freestanding Hf0.5Zr0.5O2 membrane with (100) faces and 6 cation layers, derived from the antipolar orthorhombic Pbca polymorph, 1 HCl adsorbed on each side of the slab per 27 Å² cell, Hf and Zr on alternating planes, indexed to a 10.0 × 5.2 × 5.1 Å bulk cell; PBEsol on r2SCAN+rVV10 geometries (remark: not checked against measurements); surface energy σ (mean of both faces, relative to the crystal and free HCl at 0 K): 0.66 J/m²; E_rel w.r.t. monoclinic P21/c bulk and HCl(g) at 0 K: 224.2 meV per cation; total energy of the corresponding bulk phase relative to the bulk m-phase (P21/c): 40.9 meV per cation